Task: estimate the revPBE0 result for C4H24Cl2N8NiO8Se4 in P-1, #2 (at the lattice parameters of C4H24Cl2N8NiO8S4).
Answer: magnetic moment 0.04 μ_B/atom

Q: What does r2SCAN+D3(BJ) give for CH7N7O4 in Pc, #7 (remark: doubtful)?
A: The harmonic mean of the directional hole effective masses is 4.683 mₑ.

Q: What does vdW-DF2 give for Ba4SnGe3O12 in P1 (-2% biaxial strain in the (001) plane)?
A: The calculated band-gap energy is 2.97 eV.

Q: What does HSE06 give for CsMg3ZnPAs2 in Pmm2, #25 (-1.5% (010) biaxial strain)?
A: The calculated lowest direct band-gap energy E_dir is 1.584 eV, the harmonic mean of the directional hole effective masses is 0.417 mₑ and the median of the optical transition energies is 4.779 eV.